Computed values

compound, system, functional, remark, "b(⁹¹Zr) (axial hf coupling, A∥ = a + 2b) [MHz]"
baddeleyite (zirconium oxide), "(Hf_Zr + Ta_Zr) complex, charge 0, spin 1/2, about C1 symmetry, nucleus: Zr with 7 O at 2.05 to 2.29 Å, 3.44 Å from the atom with the most spin", PBEsol on HSE06 geometries, hardly checked against measurements for such a metal; the isotropic part lacks core polarization, 0.89